Simulation summary

N on C's site with added H near the interface of nitrided SiO2 on the polar faces of 4H-SiC (3.8 Å from interface 1 into the 4H-SiC, Si-face (0001) 4H-SiC in contact with nitrided SiO2) was studied in HSE06 hybrid DFT (remark: one site in one model; its depth differs with its charge; this method missed its lab check), where its isotropic Si-29 hyperfine coupling of the atom with the most spin (charge state +1) equals -406.3 MHz.
Within binary-encounter-Bethe (BEB) theory on G0W0 levels//ωB97X-D3(BJ), gaseous W(CO)5(py) (name: pentacarbonyl(pyridine)tungsten) (remark: not checked against measurements) is found to have an electron-impact ionization rate coefficient (Maxwellian electrons, kT = 2 eV) of 2e-15 m³/s, an electron-impact ionization rate coefficient (Maxwellian electrons, kT = 3 eV) of 1.1e-14 m³/s, an electron-impact ionization rate coefficient (Maxwellian electrons, kT = 5 eV) of 5.3e-14 m³/s and an electron-impact ionization rate coefficient (Maxwellian electrons, kT = 10 eV) of 2.5e-13 m³/s.
Within r²SCAN on r²SCAN+rVV10 geometries, a W atom (in F5W; bonded to 5 F, and to 2 O of the surface) of the adsorbed product of the step WF6 → WF5* + F* on HfO2(-111) (monoclinic, clean surface) (areal coverage of 0.76 per square nanometer) (remark: the product may have lower forms; less sure, as electrons probably drifted into a level that the hole pulls down) is found to have a Bader charge of W (with the core hole, counting its charge) of 3.06 e and an adsorbate's gain of Bader electrons with the core hole (which overstates the charge transfer) of 0.69.
An interstitial Ru atom (Ru(i)) in wurtzite beryllium oxide (P63mc) (minimum-energy geometry along the jump path) was studied in HSE06 hybrid DFT (remark: a rival form or path lies close; not checked against measurements), where its relaxation volume (charge +1, Fermi level at the valence band top) equals 22.2 Å³ and its relaxation volume (charge +1, Fermi level at the conduction band bottom) equals 30.2 Å³.
An H atom (neighbours Ga at 1.67 Å (which has 3 O), Ga at 1.76 Å (3 O); nearest O at 2.59 and 2.71 Å) at an O vacancy holding one H (charge +1; as H on metal; the missing O was bonded to 1 In and 2 Ga; nearest metals Ga at 1.6 Å, Ga at 2.0 Å, In at 2.5 Å, Ga at 3.3 Å and Ga at 3.6 Å) in amorphous oxide of In and Ga in the atomic ratio 1:5 was studied in r2SCAN meta-GGA (remark: such values missed their lab check, which had only other elements; a learned potential made the glass), where its quadrupole coupling C_Q of ²H equals 0.074 MHz and its field-gradient asymmetry η equals 0.25.
Within ωB97X-D3(BJ), gaseous SbCl3(SMe2)⁺ (doublet, in loosely held pieces, cation of: trichloro(dimethyl sulfide)antimony) is found to have a shortest Sb-Cl distance of 2.305 Å and a Sb-S distance of 4.180 Å.
Within DLPNO-CCSD(T)/CBS//B3LYP-D4 plus ωB97M-V/SMD solvation, aqueous Si–Si hydrolysis of the silicon model cluster SiH(SiH3)2–SiH3 (+2 explicit H2O, pure H2O, direct, no adduct) (remark: this method missed its lab check) is found to have a Gibbs energy of the reactant complex relative to the separated reactants (25 °C) of 26.6 kJ/mol, a Gibbs energy of the transition state relative to the separated reactants (Si-O forms, Si-Si breaks and H transfer, 25 °C) of 169.2 kJ/mol and a Gibbs energy of the product complex relative to the separated reactants (25 °C) of -21.1 kJ/mol.
Within DD-r²SCAN, the vacancy–Ga complex (V(O)–Ga(Al)) in alpha-alumina (total spin moment of 1 μB in the -1 charge state and 0 μB in the -2 charge state) (remark: such values missed their lab check) is found to have a vertical emission energy if radiative (electron capture at charge -1) of 0.08 eV, a vertical photoionization energy (electron release from charge -2) of 3.26 eV, a vertical emission energy if radiative (hole capture at charge -2) of 6.89 eV and a vertical photoionization energy (hole release from charge -1) of 10.07 eV.
Within r2SCAN meta-GGA, the recoil ejection of F from the surface of F-modified Mo(110) (1.2 F nm⁻² added to the bare surface) (0.84 nm² slab at 0 K, outermost F launched along the outward normal, 3 bonds to substrate Mo) is found to have a mean length of its F-Mo bonds to the surface (before the kick) of 2.26 Å, a Bader charge of the kicked F (before the kick) of -0.72 e and a mean Bader charge of the Mo bonded to it (before the kick) of 0.14 e.
Within PBEsol + Landauer transport, the fluorine-containing Σ = 7 (321)[-111] symmetrical tilt boundary in face-centred cubic Cu (substitutional solute on the Cu site, 4.18 atoms nm⁻²) (remark: the same calculation in r2SCAN missed its lab check on pure metals' clean boundaries; may not be converged) is found to have a specific resistance added to the clean boundary's of 0.442 fΩ m², a specific resistance of 0.597 fΩ m², a mean electron reflection probability of 40.6 % and a Landauer conductance per area of 0.6800 ×10¹⁵ S/m².
Within HISS, interstitial H near the interface of GeO2 on Ge(110) (1.3 Å into the amorphous GeO2 from interface 2, bonded to 1 O at charge +1, bonded to 1 O at charge -1) (remark: one site in one model; shallow levels aren't counted) is found to have a stable charge across the gap of Ge of 1 e.
Within r²SCAN+rVV10//rev-vdW-DF2, the reaction HI* → H* + I* on Al/Sc-terminated Al3Sc(111) precovered with 6.0 I per nm² (1.16 nm² cell) (remark: the same calculation in rev-vdW-DF2 missed its lab check on clean surfaces' barriers; it binds differently on the clean surface; the clean surface's value is doubtful) is found to have an energy of the transition state less that on the clean surface, both relative to the gas of 0.32 eV.
An O atom (bonded to 3 In; 2.24 Å from the defect) at an O vacancy (charge +2; the missing O was bonded to 3 In; nearest metals In at 2.5 Å, In at 2.6 Å, In at 2.6 Å, In at 3.4 Å and In at 3.4 Å) in amorphous oxide of In and Zn in the atomic ratio 5:1 was studied in LAK on r²SCAN geometries (remark: such values missed their lab check; a learned potential made the glass; the sign means little, as η is near 1), where its quadrupole coupling C_Q of ¹⁷O equals -2.37 MHz.
A surface Ta atom (bonded to 5 N, and to Cl and Zr of the adsorbate; 0.5 Å below the adsorbate-free surface's top heavy atom; one of 2 alike) beside intact adsorbed ZrCl4 on TaN(100) (cubic, clean, distorted) (areal coverage of 0.65 per square nanometer) was studied in r²SCAN ΔSCF on r²SCAN+rVV10 geometries (remark: its lab check passed, but had no case like this; the thin slab distorts; the surface is metastable, as it has a lower form; the slab is probably too thin, so it may be 0.4 eV off), where its core-level Ta 4f7/2 binding-energy shift (relative to the substrate's own line) equals -0.20 eV, its initial-state part of the Ta 4f7/2 shift (relative to the substrate's own line) equals -0.31 eV and its final-state (screening) part of the Ta 4f7/2 shift (relative to the substrate's own line) equals 0.11 eV.
interstitial O in amorphous In-Ga-Zn oxide (In:Ga:Zn = 4:1:1) (at a site where it rests at charge 0 as a peroxide ion, with O bonded to Zn at 2.01 Å, In at 2.21 Å, In at 2.65 Å, and O bonded to In at 2.20 Å, In at 2.26 Å) was studied in HISS (remark: a learned potential made the glass; not checked against measurements, and a related check on crystals missed; one site in one model; includes a lasting rearrangement of the glass), where its transition level below conduction band (0/-2) equals 0.84 eV.
Within r2SCAN meta-GGA, silver in place of an ruthenium atom in amorphous Ru50Ti50 (unweighted average over sites) (remark: not checked against measurements; a learned potential made the glass; only 2 sites gave a value; sites were chosen for an easy hop of the host's atom) is found to have a barrier to hop into a neighbouring Ru vacancy of 0.39 eV.
Within harmonic transition-state theory on rev-vdW-DF2, the elementary step CH3O* + * → HCHO* + H* on Ir(100) (remark: this method missed its lab check on barriers) is found to have a log10 of the forward rate constant in s⁻¹ (200 °C) of 8.1, a log10 of the forward rate constant in s⁻¹ (300 °C) of 8.9, a log10 of the forward rate constant in s⁻¹ (400 °C) of 9.5 and a log10 of the backward rate constant in s⁻¹ (300 °C, per site at unit coverages) of 4.4.
Ti-site W (W(Ti)) in rhombohedral barium titanate was studied in DD-RSH-CAM (remark: spin-orbit coupling matters here, and is left out; less sure for a partly filled d or f shell), where its transition level above valence band (+2/+1) equals 3.75 eV and its transition level below conduction band (+2/+1) equals 1.44 eV.
Within r²SCAN+rVV10, the band of the antisymmetric Si-C stretch of CH3 bonded to Si (mixed with the rock of CH3 bonded to Si; one mode per cell) at the reacting site after the step O-H* + SiMe3(NMe2) → O-SiMe3* + HNMe2 on hydroxylated (101) face of α-cristobalite SiO2 with 4.9 OH nm⁻² present as single silanols (in-plane cell area of 1.6 nm²) (remark: the product may have lower forms; less sure, as it couples to atoms that were held) is found to have a share of the named motion in the band of 41 %.
Within DFT-LDA, Hf0.5Zr0.5O2 with the monoclinic P21/c structure and dual cation substitution by Sr (6.25%) and Ta (12.5%) (relaxed lattice parameters and positions (zero stress), one Hf13Zr13Ta4Sr2O64 SQS, no configurational averaging) (remark: not checked against measurements) is found to have an energy relative to the polar Pca21 phase of -52.8 meV per formula unit.
Within r2SCAN meta-GGA, an O atom (bonded to 2 In and 1 Ga; 3.84 Å from the defect) at an O vacancy holding one H (charge -1; as H on metal; the missing O was bonded to 4 In; nearest metals In at 2.0 Å, In at 2.4 Å, Zn at 2.6 Å, In at 2.8 Å and In at 2.8 Å) in amorphous In-Ga-Zn oxide (In:Ga:Zn = 10:1:1) (remark: not checked against measurements; a learned potential made the glass; it may ionize in a larger cell; metals trap two of the electrons, and in HSE06 such forms are almost never as stable as charge +1; includes a lasting rearrangement of the glass; without the cell's charged background, about 0.2 eV higher per unit of positive charge; with the core hole its sign may differ) is found to have an initial-state O 1s binding-energy shift (relative to its element's mean in the defect-free film) of -0.25 eV and an initial-state O 1s binding-energy shift (relative to the same atom without the defect) of 0.18 eV.
an extra Rh atom in amorphous Si4O5N2 (charge +3, Fermi level at mid-gap, mean over cells' lowest sites) was studied in r2SCAN meta-GGA (remark: not checked against measurements; a learned potential made the glass), where its solution energy (against bulk Rh) equals 8.75 eV and its solution energy (against a free Rh atom) equals 3.35 eV.
The recoil ejection of SiO from the surface of Si0.5Ge0.5(100)-2×1:H (one per dimer atom) + O (3.3 per nm²) (14.81 eV recoil along the outward surface normal applied to SiO as a unit, bridging ligands included, 3 Si-Ge and 1 O-Si surface bonds, Si 3.54 Å beneath the topmost atom, 1.22 nm² supercell, T = 0 K, single MD trajectory) was studied in r²SCAN molecular dynamics, where its rise of the SiO (at 69.55 fs) equals 3.56 Å, its rise of the SiO (at 80.13 fs) equals 4.00 Å, its rise of the SiO (at 92.13 fs) equals 4.51 Å, its rise of the SiO (at 104.11 fs) equals 5.03 Å, its rise of the SiO (at 115.8 fs) equals 5.51 Å and its rise of the SiO (at 127.72 fs) equals 6.01 Å.
The vacancy–Ti complex (V(O)–Ti(Mg)) in rocksalt magnesium oxide (most favourable atomic arrangement for each defect charge) was studied in HSE06 hybrid DFT (remark: the supercell may bias an open shell's anisotropy; not checked against measurements), where its lowest principal value of the elastic dipole (positive if it expands the crystal) (charge 0) equals 3.6 eV, its middle principal value of the elastic dipole (positive if it expands the crystal) (charge 0) equals 5.1 eV and its highest principal value of the elastic dipole (positive if it expands the crystal) (charge 0) equals 5.1 eV.